When the (100) face of Be1 Cd2 Se1 Te2 (No. 119) (slab thickness = 6.4 Å) is calculated with HSE, the electron affinity (EA) is 3.61 eV.